r2SCAN meta-GGA run on TaN [Fm-3m, No. 225], fully relaxed (111)[11-2] shear deformation (remark: in r2SCAN the structure is unstable, or nearly so, even before it's strained) finished: interatomic distance of the most elongated Ta-N neighbor pair at 0% applied shear strain = 2.198 Å, interatomic distance of the most elongated Ta-N neighbor pair at 1.4% applied shear strain = 2.201 Å, interatomic distance of the most elongated Ta-N neighbor pair at 3.5% applied shear strain = 2.206 Å, interatomic distance of the most elongated Ta-N neighbor pair at 7% applied shear strain = 2.217 Å, interatomic distance of the most elongated Ta-N neighbor pair at 8.8% applied shear strain = 2.225 Å, interatomic distance of the most elongated Ta-N neighbor pair at 9.6% applied shear strain = 2.228 Å